First-principles data

Sr2Ag6In (Cmcm, no. 63) by r2SCAN → ρ_calc 7.66 g/cm^3, energy relative to competing phases 40 meV/atom, E_coh 2.81 eV per atom, DOS(EF) 0.36 per eV per atom
La4SeBr5 (C2/m, no. 12) by r2SCAN → magnetic moment per atom 0.00 Bohr magnetons per atom
Mg16Zr16BN32 (P1, no. 1), no spin by r2SCAN → enthalpy of formation -1.52 eV per atom
Zr4PtGa (I422, no. 97), (312) surface plane by r2SCAN → γ_surf 1.78 J m⁻²
As2Te2Se (R-3m, no. 166) by optB86b-vdW → calculated E_gap 0.34 eV; vs measured: As2Te2Se (amorphous): optical gap 0.83 eV (298 K, photon energy where absorption coefficient is about 8 cm-1, optical transmission)
Gd3AlO6 (Cmc21) by r2SCAN (remark: without LO-TO splitting) → maximum zone-center phonon frequency (no LO-TO splitting) 744 1/cm
TlSbO3 (R-3, no. 148) by HSE06 → calculated E_gap 3.53 eV
Ba3ZnTiWO9 (P3m1, no. 156) by HSE06 (remark: without LO-TO splitting) → maximum zone-center phonon frequency (no LO-TO splitting) 825 1/cm
ordered Mg0.5Zn0.5S (Pna21, no. 33) by r2SCAN → enthalpy of formation -1.31 eV per atom
CrSe2 (P-3m1, no. 164) by optB86b-vdW → V/N 19.9 Å³/atom
LaYTe3 (Pnma, no. 62), carriers: holes by HSE06 with spin-orbit coupling where it matters, averaged at 300 K, over all directions → average effective mass of holes with the HSE06 hybrid functional 0.63 m0
calcite CaCO3 (R-3c) by r²SCAN+U ΔSCF, scaled to measurement → predicted lowest Ce³⁺ 4f → 5d excitation energy 3.85 eV
ordered Mg0.5Zn0.5Se (I-42d, no. 122) by G0W0 with spin-orbit coupling → calculated E_gap 3.51 eV
LaScCu2Si2 (P-3m1, no. 164), (01-12) surface plane by r2SCAN → γ_surf 1.32 J m⁻²
BaSrAs3 (Pnna, no. 52), (100) surface plane by RPBE → energy of nitrogen adsorption with the revised Perdew–Burke–Ernzerhof (RPBE) functional 1.14 eV
LiBiO3 (Pccn, no. 56) by r2SCAN → enthalpy of formation -1.34 eV per atom